At the r2SCAN+SOC level, FeMn2 (I4/mmm, No. 139) shows a Mn orbital moment for magnetization along the c axis of 0.005 Bohr magnetons, a Fe orbital moment for magnetization along the c axis of 0.048 Bohr magnetons, a manganese orbital moment m_orb for S ∥ a of 0.005 Bohr magnetons and an iron orbital moment m_orb for S ∥ a of 0.049 Bohr magnetons.

At the r2SCAN+rVV10 level, Bi3Sr2Ba3 (P63/mcm, No. 193) shows a Ba 5p electron count per atom (filled states) of 6.0, a Ba 5p-band center vs. VBM (occupied states) of -14.20 eV, a Bi 6s electron count per atom (filled states) of 1.8, a Bi 6s-band center vs. VBM (occupied states) of -10.32 eV, a Bi 6p electron count per atom (filled states) of 4.9 and a Bi 6p-band center vs. VBM (occupied states) of -1.84 eV.

According to r2SCAN, alpha-strontium carbodiimide (at 300 K) has a median phonon group velocity (heat-carrying modes, κ_max direction) of 2.1 km s⁻¹ and a median lifetime of heat-carrying phonons along the direction of highest thermal conductivity of 12 ps.

At the r2SCAN+SOC level, CuYSrTe2S (Cmcm, No. 63) (remark: The undoped crystal's own electrons and holes change the coefficient by 10 μV/K or more up to 10¹⁸ per cm³ at 900 K, and the second set's often at heavier doping and lower temperature too. Those values hang on the gap, and on giving electrons and holes the same relaxation time. r2SCAN usually makes a gap too narrow. HSE06 gives these bands a gap of 1.04 eV) shows an intrinsic conductivity per unit relaxation time (σ/τ) at T = 300 K of 1.5e-06 ×10¹⁸ per Ω m s.